DFT results

When Ga$_{6}$N$_{2}$PAs$_{3}$ (P3m1) is calculated with MACE-MPA-0 (machine-learned potential), the Hill shear modulus is 31.14 GPa, the Young's modulus E in the Hill approximation is 82.56 GPa, the C$_{11}$ is 114.8 GPa, the C$_{12}$ is 61.36 GPa, the C$_{13}$ is 50.91 GPa and the C$_{33}$ is 158.2 GPa.

When Cd$_{2}$Zn$_{2}$STe$_{3}$ (Amm2) is calculated with PET-MAD-S 1.6 (machine-learned potential), the Hill shear modulus is 18.20 GPa, the Young's modulus E in the Hill approximation is 48.26 GPa, the VRH Poisson's ratio is 0.326, the longitudinal acoustic velocity (polycrystalline average) is 3.587 km s⁻¹, the transverse sound velocity v$_{t}$ of the polycrystalline aggregate is 1.823 km s⁻¹ and the elastic-constant Debye temperature T$_{D}$ is 197.5 K.

We ran MACE-MPA-0 (machine-learned potential) on Mg3Cd3Se2Te4 (P3m1) and found that its Hill shear modulus is 12.26 GPa, its Young's modulus E in the Hill approximation is 33.00 GPa, its C$_{11}$ is 53.63 GPa, its C$_{12}$ is 29.71 GPa, its C$_{13}$ is 23.89 GPa and its C$_{33}$ is 57.79 GPa.

We ran PET-OMat-S (machine-learned potential) on KHBr2 (R-3m) and found that its Hill shear modulus is 1.78 GPa, its Young's modulus E in the Hill approximation is 5.04 GPa, its C$_{11}$ is 11.04 GPa, its C$_{12}$ is 7.24 GPa, its C$_{13}$ is 8.18 GPa and its C$_{33}$ is 19.04 GPa.

When V3PdN (Pm-3m) is calculated with PET-MAD-S 1.6 (machine-learned potential), the Hill shear modulus is 52.89 GPa, the Young's modulus E in the Hill approximation is 146.4 GPa, the C$_{11}$ is 322.0 GPa, the C$_{12}$ is 153.7 GPa, the C$_{44}$ is 38.41 GPa and the VRH Poisson's ratio is 0.384.

When PbGe$_{8}$Si$_{3}$ (P3m1) is calculated with HSE06, the Hill shear modulus is 49.66 GPa, the Young's modulus E in the Hill approximation is 120.6 GPa, the C$_{11}$ is 140.9 GPa, the C$_{12}$ is 39.60 GPa, the C$_{13}$ is 26.45 GPa and the C$_{33}$ is 166.7 GPa.

When Pb₃SSeTe₃Zn₂ (Cm) is calculated with MACE-MPA-0 (machine-learned potential), the Hill shear modulus is 7.23 GPa, the Young's modulus E in the Hill approximation is 19.06 GPa, the maximum zone-centre phonon frequency ω$_{max}$ of the modelled cell is 285.0 1/cm, the ΔH$_{mix}$ relative to Pb$_{3}$Zn$_{2}$S$_{2}$Te$_{3}$ (Cm) and Pb$_{3}$Zn$_{2}$Se$_{2}$Te$_{3}$ (Cm) is -1.483 meV per atom, the VRH Poisson's ratio is 0.318 and the longitudinal acoustic velocity (polycrystalline average) is 2.087 km s⁻¹.

We ran SevenNet-0 (machine-learned potential) on NbPdGa (P6$_{3}$/mmc) and found that its Hill shear modulus is 39.22 GPa, its Young's modulus E in the Hill approximation is 109.7 GPa, its C$_{11}$ is 248.1 GPa, its C$_{12}$ is 168.3 GPa, its C$_{13}$ is 139.9 GPa and its C$_{33}$ is 240.8 GPa.

We ran PET-OMat-S (machine-learned potential) on RhPt$_{2}$Pd (P4/mmm) and found that its Hill shear modulus is 67.05 GPa, its Young's modulus E in the Hill approximation is 182.3 GPa, its C$_{11}$ is 321.0 GPa, its C$_{12}$ is 149.7 GPa, its C$_{13}$ is 183.3 GPa and its C$_{33}$ is 271.2 GPa.

When Nb$_{2}$W$_{3}$Ta$_{4}$ (P$\bar{3}$m1) is calculated with SevenNet-0 (machine-learned potential), the Hill shear modulus is 33.75 GPa, the Young's modulus E in the Hill approximation is 96.58 GPa, the C$_{11}$ is 281.8 GPa, the C$_{12}$ is 215.2 GPa, the C$_{13}$ is 204.9 GPa and the C$_{33}$ is 285.8 GPa.

We ran MACE-MPA-0 (machine-learned potential) on PdPtAg$_{10}$ (C2/m) and found that its Hill shear modulus is 32.60 GPa, its Young's modulus E in the Hill approximation is 87.87 GPa, its maximum zone-centre phonon frequency ω$_{max}$ of the modelled cell is 161.0 1/cm, its ΔH$_{mix}$ relative to PdAg$_{5}$ (Cmmm) and PtAg$_{5}$ (Cmmm) is -0.314 meV per atom, its VRH Poisson's ratio is 0.348 and its longitudinal acoustic velocity (polycrystalline average) is 3.575 km s⁻¹.

We ran MACE-MPA-0 (machine-learned potential) on V6C3N (R3) and found that its Hill shear modulus is 117.5 GPa, its Young's modulus E in the Hill approximation is 310.9 GPa, its C$_{11}$ is 445.5 GPa, its C$_{12}$ is 213.5 GPa, its C$_{13}$ is 227.2 GPa and its C$_{33}$ is 400.2 GPa.

We ran PBEsol on PbMgSnS$_{3}$ (P3m1) and found that its Hill shear modulus is 32.51 GPa, its Young's modulus E in the Hill approximation is 83.61 GPa, its C$_{11}$ is 100.9 GPa, its C$_{12}$ is 41.11 GPa, its C$_{13}$ is 50.18 GPa and its C$_{33}$ is 102.2 GPa.

When MgIrCuAl (F-43m) is calculated with MACE-MPA-0 (machine-learned potential), the Hill shear modulus is 43.45 GPa, the Young's modulus E in the Hill approximation is 117.7 GPa, the C$_{11}$ is 156.2 GPa, the C$_{12}$ is 124.3 GPa, the C$_{44}$ is 82.62 GPa and the VRH Poisson's ratio is 0.355.

When ScAlSi (I41md) is calculated with SevenNet-l3i5 (machine-learned potential), the Hill shear modulus is 31.62 GPa, the Young's modulus E in the Hill approximation is 85.34 GPa, the C$_{11}$ is 126.2 GPa, the C$_{12}$ is 74.40 GPa, the C$_{13}$ is 77.06 GPa and the C$_{33}$ is 143.4 GPa.

When Ba$_{4}$Ag$_{3}$AuSb$_{4}$ (C2) is calculated with PET-MAD-S 1.6 (machine-learned potential), the Hill shear modulus is 25.78 GPa, the Young's modulus E in the Hill approximation is 64.70 GPa, the maximum zone-centre phonon frequency ω$_{max}$ of the modelled cell is 156.5 1/cm, the ΔH$_{mix}$ relative to BaAgSb (I41md) and BaAuSb (I41md) is 1.746 meV per atom, the VRH Poisson's ratio is 0.255 and the longitudinal acoustic velocity (polycrystalline average) is 3.404 km s⁻¹.